formula & symmetry & method & mean distance between the titanium site and the 3 closest atoms [Å] \\
\hline
Cs4Ti2S5 & Cm & GGA-PBEsol & 2.248 \\